DFT results

## NiBiAsO5 (space group P-1), neutral Ni-on-As antisite (Ni_As), 32-atom cell, from the pure elements
TM results
remark: doubtful: it includes the strain energy of another functional's geometry
E_form: 4.1 eV

## MgZr2As2 (space group P4/mbm), W replacing Zr (W_Zr), 1 in 12
LDA results
D(E) averaged from about 0.4 eV below to about 0.4 eV above EF: 0.594 states/eV per atom

## ZrTiZn4 (space group F-43m), Li replacing Zn (Li_Zn), 1 in 16
PBEsol results
substitution energy E_sub: 0.6 eV

## Ca3Zn8In3 (space group C2/m), Si replacing In (Si_In) (8-fold site), 1 in 6
r2SCAN results
D(E) averaged from about 0.4 eV below to about 0.4 eV above EF: 0.356 states/eV per atom

## K2PdCdHgCl8 (space group Cm)
EV93 results
remark: doubtful
orientationally averaged effective hole mass (harmonic average): 7.462 mₑ

## RbSmC2O6 (space group C2/c)
r²SCAN+SOC results
magnetization M: 0.5 μB/atom

## Zr2TiN2 (space group C2/m)
PBEsol results
mean atomic volume: 13 A^3/atom

## WMoS2Te2 (space group P2/m), two-dimensional (2D) nanosheet, 2 layers
HSE06+D3 results
theoretical smallest direct gap: 1.770 eV